First-principles data

Ti(OMe)4 adsorbed on amorphous SiO2 with 4.1 OH per nm² (coverage 0.69 per nm², intact) was studied in r2SCAN+rVV10 (remark: one small patch, and a learned potential made the glass; the surface is metastable, as it has a lower form), where its deformation energy of the surface equals 2.76 eV, its deformation energy of the adsorbate equals 1.65 eV, its ΔE_int of the deformed adsorbate and slab equals -5.85 eV and its Ec^nl contribution to E_ads equals -0.47 eV.